First-principles data

HISS gives Cr$_2$N (chromium heminitride) (I4$_1$/amd) (remark: doubtful: it includes the strain energy of another functional's geometry) a ΔE (vs. P$\bar{3}$1m phase) of 82.82 meV/atom.